Calculations on Bi2 Ho2 Se9 Sr9 (space group No. 12) with DFT (r2SCAN) yield a formation energy per atom of -2.1 eV atom⁻¹.